Computed values

Crystal & Symmetry & Case & Functional & Result \\
\hline
Cs$_{4}$RbAuO$_{2}$S & P4/mmm & - & AM05 & bulk elastic modulus 23 GPa \\
Mg$_{2}$Pd$_{6}$B & Fm$\bar{3}$m & -1.5% uniaxial strain parallel to [110] & SevenNet-l3i5 (machine-learned potential) & cell volume per atom 15.0 Å³/atom \\